Calculated properties

We ran DFT-HSE06 on the Ni-Au compound NiAu$_4$ [Immm] (with the lattice vectors of PdAu$_4$) and found that its calculated band gap is 0.00 eV.